Computed values

[DFT-HSE06] orthorhombic PbLuAuSe3 [No. 63]: calculated energy gap = 1.38 eV
[DFT-r2SCAN] inverse Heusler Co2NiAl: heat of formation = -0.23 eV/atom
[DFT-r2SCAN] hexagonal Ce2In [No. 194]: mean atomic volume = 30.3 Å³/atom
[DFT-r2SCAN] monoclinic K3NiSbO5 [No. 12]: ρ = 4.54 g cm⁻³, decomposition energy (negative if stable) = 92 meV/atom, atomization energy per atom = 3.93 eV/atom